Calculated properties

DFT-PBEsol run on isolated Hf adatom at the B-type step (triangular microfacet) on Ti(0001) (remark: the adatom is metastable, as it's lower once it enters or rearranges the surface) finished: closest Ti contact distance at the base of the step = 2.55 Å, magnitude of the Hirshfeld spin moment at the step's foot = 0.00 μ_B